Simulation summary

O3-type Ni₂BiNa₃O₆ | r²SCAN | magnetic moment 0.33 μB per atom
NiPdMn₂Sb₂ (P6̄2m) | PBEsol | magnetic moment 1.19 μB per atom
CuCdPdEu (F4̄3m) | LDA (VWN) | magnetic moment 1.70 μB per atom
Al₂Cu₃AgTi₂ (Pm) | LDA | magnetic moment 0.00 μB per atom
CoFe (Cmmm) | r²SCAN | magnetic moment 2.29 μB per atom; vs experiment: CoFe (Pm-3m): saturation moment per atom = 2.5 μB (0 K)
Sn₂Mn₂O₇ (Fd3̄m) | r²SCAN | magnetic moment 0.73 μB per atom
AuMnSb (P4/nmm), cell parameters taken from LiAuSb | LDA | magnetic moment 1.06 μB per atom
FeRbTe₂ (C2/c), (100) biaxial strain, ε∥ = +1.5%, ε⊥ = 0 | r²SCAN | magnetic moment 0.00 μB per atom
Eu3Ag3Sb4 (I-43d) | PBE+U | magnetic moment 0.00 μB per atom
SnSc₂CoO₆ (P6̄m2) | PBEsol | magnetic moment 0.33 μB per atom
Ni₄PdMn₃ (Cmmm) | PBE | magnetic moment 1.63 μB per atom
Mn₃CdS₄ (P3̄m1), at a pressure of 1.5 GPa | LDA | magnetic moment 0.61 μB per atom
MnZn (Pm-3m), on the lattice of AgZn | revPBE | magnetic moment 1.89 μB per atom
Cr₄La₂Sr₂O₁₁ (Cmmm) | r²SCAN | magnetic moment 0.00 μB per atom
Ni2CoPd (P4/mmm) | r²SCAN | magnetic moment 0.93 μB per atom
NiS (Fm3̄m) | LAK | magnetic moment 0.00 μB per atom
MnAgRb₂F₆ (Fm3̄m), uniaxial strain ∥ [111]: -1.6% | PBEsol | magnetic moment 0.40 μB per atom
FeMnW₂ (P4/mmm) | LDA | magnetic moment 0.54 μB per atom
L21 SnCo₂Ti | LAK | magnetic moment 0.50 μB per atom; vs experiment: saturation moment per atom = 0.472 μB (Heusler, L2_1)
TiCsBr₃ (P6₃/mmc), (0001) biaxial strain, ε∥ = +3%, ε⊥ = 0 | PW91 (remark: doubtful: the k-mesh, or the interpolation on it, may be too coarse) | magnetic moment 0.28 μB per atom
AgFeC2O6 (R-3), -2% uniaxial strain along [0001] | PBE (remark: not the ground state) | magnetic moment 0.50 μB per atom
MnBr₂ (C2/m), at a pressure of 4.5 GPa | WC | magnetic moment 0.00 μB per atom
MgMn2Se3 (Cmcm), +3% biaxial strain in the (001) plane | PBE | magnetic moment 0.00 μB per atom
huntite-type YFe3B4O12 (R32) | PBE+U | magnetic moment 0.25 μB per atom